The (001) surface of Sr4Ge3N2 (P21/m) was studied in r2SCAN+rVV10, where its surface energy σ equals 0.9 J/m2. Within r2SCAN, a (102)-oriented surface of tetragonal Li₂Zn₃GeP₄ (P-42m, tetragonal) is found to have a surface energy σ of 0.8 J/m2. Within r2SCAN+rVV10, the (011) surface of Ga3OBr5 (P-1) is found to have a surface energy σ of 0.1 J/m2. A (103)-oriented surface of tetragonal Fe₅SiB₂ (I4/mcm, tetragonal) was studied in r2SCAN, where its surface energy σ equals 2.5 J/m2. Within r2SCAN, a (101)-oriented surface of tetragonal LaLuTi₂O₅S₂ (I4mm, tetragonal) is found to have a surface energy σ of 1.0 J/m2. Within r2SCAN, a (201)-oriented surface of tetragonal FeIn (P4/mmm, tetragonal) is found to have a surface energy σ of 0.7 J/m2. A (100)-oriented surface of monoclinic Ti₂Ta₂Ga₅Sb₃ (P2, monoclinic) was studied in r2SCAN+rVV10, where its surface energy σ equals 1.4 J/m2. A (111)-oriented surface of orthorhombic CuPt₃O₄ (Pmna, orthorhombic) was studied in r2SCAN+rVV10 (remark: may be polar), where its surface energy σ equals 1.7 J/m2. A (10-10)-oriented surface of w-boron nitride was studied in r2SCAN, where its surface energy σ equals 2.2 J/m2. Within r2SCAN, a (0001)-oriented surface of hexagonal BeWN₂ (P6₃mc, hexagonal) (remark: may be polar) is found to have a surface energy σ of 2.7 J/m2. Within r2SCAN+rVV10, a (130)-oriented surface of orthorhombic trifluorosulfonium tetrafluoroborate (Cmc2₁, orthorhombic) is found to have a surface energy σ of 0.2 J/m2. The (001) surface of In3AsTe3 (Cm) was studied in r2SCAN+rVV10 (remark: may be polar), where its surface energy σ equals 0.5 J/m2. The (10-1) surface of CeBi6O12 (P1) was studied in r2SCAN, where its surface energy σ equals 0.5 J/m2. Within PBEsol, a (053)-oriented surface of orthorhombic Cr₅C₄N (Amm2, orthorhombic) (ISPIN = 1) is found to have a surface energy σ of 4.0 J/m2. Within r2SCAN, a (010)-oriented surface of orthorhombic LaGaO (Cmcm, orthorhombic) is found to have a surface energy σ of 1.0 J/m2. The (111) surface of TiWIr2Pt2Zn2 (P-4m2) was studied in r2SCAN, where its surface energy σ equals 2.3 J/m2. Within r2SCAN, the (110) surface of PtSiS (P213) is found to have a surface energy σ of 1.5 J/m2. Within r2SCAN, the (011) surface of LuHO (Pnma) is found to have a surface energy σ of 0.9 J/m2. Within r2SCAN, a (01-18)-oriented surface of rhombohedral TiTaReOs (R-3m, rhombohedral) is found to have a surface energy σ of 3.3 J/m2. A (31-1)-oriented surface of monoclinic tetraboron carbide (Cm, monoclinic) was studied in r2SCAN (remark: may be polar), where its surface energy σ equals 3.2 J/m2. A (110)-oriented surface of monoclinic Cu₅S₂Cl₃ (C2, monoclinic) was studied in r2SCAN (remark: perhaps lowered by a distortion), where its surface energy σ equals 0.3 J/m2. A (10-11)-oriented surface of rhombohedral La₃Ag (R-3c, rhombohedral) was studied in r2SCAN+rVV10 (remark: perhaps lowered by a distortion), where its surface energy σ equals 0.9 J/m2. Within r2SCAN, a (010)-oriented surface of monoclinic ordered SnAs₁.₅P₀.₅ (Cm, monoclinic) (remark: perhaps lowered by a distortion) is found to have a surface energy σ of 0.5 J/m2. A (110)-oriented surface of α-niobium(IV) oxide was studied in r2SCAN+rVV10, where its surface energy σ equals 1.5 J/m2. A (001)-oriented surface of tetragonal Fe₂CoNi (P4/mmm, tetragonal) was studied in r2SCAN, where its surface energy σ equals 2.4 J/m2. A (211)-oriented surface of tetragonal RuPtAl₂ (P4/mmm, tetragonal) was studied in r2SCAN, where its surface energy σ equals 2.3 J/m2. A (10-12)-oriented surface of hexagonal AcCdIn (P6₃mc, hexagonal) was studied in r2SCAN+rVV10, where its surface energy σ equals 1.0 J/m2. Within PBEsol, a (001)-oriented surface of tetragonal TaNbGeSi₃ (P4mm, tetragonal) is found to have a surface energy σ of 1.7 J/m2. Within PBEsol, a (0001)-oriented surface of rhombohedral Li₁₃Mg₃Pd₅Ge₅Te₃ (R3m, rhombohedral) is found to have a surface energy σ of 0.3 J/m2. Within r2SCAN+rVV10, a (102)-oriented surface of tetragonal Mg₂HgZnTe₄ (I-4, tetragonal) is found to have a surface energy σ of 0.4 J/m2. Within r2SCAN+rVV10, the (110) surface of InGaN2 (I-42d) is found to have a surface energy σ of 1.9 J/m2. A (10-14)-oriented surface of rhombohedral In₃Al₂BiSb₄ (R3m, rhombohedral) was studied in r2SCAN+rVV10, where its surface energy σ equals 0.7 J/m2.